With PBE, we obtain for the Sc-Co compound ScCo3 (space group No. 221) a formation energy of -0.07 eV/atom.
With r²SCAN, we obtain for Gd3CuO6 (gadolinium copper oxide) (space group No. 2) a mass that the first step gives off as O2 of 1.3 %.
With r2SCAN+rVV10, we obtain for Ca2Ni3O8 (calcium nickel oxide) (space group No. 166) a magnetic moment of 0.00 μB/atom.
Calculations on SrCa2Hf3N6 (strontium calcium hafnium nitride) (space group No. 12) with r²SCAN yield a volume of 13.5 Å³/atom.